formula	case	functional	minimum Bi–Bi distance within the cluster [Å]	shortest bond length to surface O [Å]	sum of the Bader charges of the cluster atoms [e]	m_s of the cluster (Hirshfeld, net) [Bohr magnetons]	adhesion energy of the cluster to the support, without cluster relaxation energy (positive = attractive) [eV]
a 5-atom Bi cluster on bare monoclinic HfO2(-111)	lowest heaped or upright form	r2SCAN+rVV10	2.97	2.81	0.26	0.7	1.95